- methylated a-SiO₂ representing SiOCH, with surface densities of 2.8 nm⁻² for Si-CH₃ and 1.4 nm⁻² for OH, reaction C3H9Si* + NH3 → C3H11NSi + H* at a full inhibitor layer of (dimethylamino)trimethylsilane (bound by SiMe3(NMe2) + H* → SiC3H9* + C2H7N; 0.7 per nm²), cell footprint 1.45 nm², gas pressure set to 10 Pa: transition-state theory on ωB97M-V//r²SCAN+rVV10 (remark: r2SCAN+rVV10 missed its lab check on layers' densities and losses; one patch of a glass that a learned potential made; the slab may have a lower form) Arrhenius activation energy of the reaction from the adsorbed state (250 °C) 1.43 eV, log10 of the rate constant of the reaction from the adsorbed state in s⁻¹ (250 °C) -3.9, log10 of the reverse rate constant in s⁻¹ (250 °C) 3.3, Arrhenius activation energy of desorption of the gaseous product (250 °C) 0.73 eV, log10 of the rate constant of desorption of the gaseous product in s⁻¹ (250 °C) 10.9, log10 of the reaction probability per collision (250 °C) -15.6